PBEsol gives SeMoO6 (space group No. 191) a formation enthalpy of -1.06 eV/atom.
PBE predicts that Fe6CuZn5B3 (space group No. 63) has a formation enthalpy of -0.06 eV/atom.
PET-MAD-S 1.6 (machine-learned potential) gives AgCu2Sn (space group No. 216) a formation enthalpy of 0.17 eV/atom.
PBEsol gives YSc2In3N6 (space group No. 44) a formation enthalpy of -0.86 eV/atom.
PBE gives Li6LaYSb4 (space group No. 10) a formation enthalpy of -0.86 eV/atom.
PBE gives ZrMoC2 (space group No. 166) a formation enthalpy of -0.47 eV/atom.
LDA predicts that CoCuAl2 (space group No. 123) has a formation enthalpy of -0.45 eV/atom.
PBE+D3(BJ) predicts that CrBr2 (space group P-3m1) has a formation enthalpy of -0.82 eV/atom. In experiments on CrBr2 (monoclinic, C2/m), the formation enthalpy is -302.1 kJ/mol (298 K).
PBE+D3 predicts that Ag2HBr (space group No. 129) has a formation enthalpy of -0.11 eV/atom.
vdW-DF-C09 predicts that WMo3S8 (space group Imm2) (remark: doubtful: it includes the strain energy of another functional's geometry) has a formation enthalpy of -1.26 eV/atom.
PBE predicts that cubic lead hafnium oxide has a formation enthalpy of -2.47 eV/atom.
r2SCAN+rVV10 gives MoC (space group P63/mmc) (remark: doubtful: it includes the strain energy of another functional's geometry) a formation enthalpy of -0.03 eV/atom. In experiments on MoC (phase not stated), the formation enthalpy is -2 kcal/mol (298 K).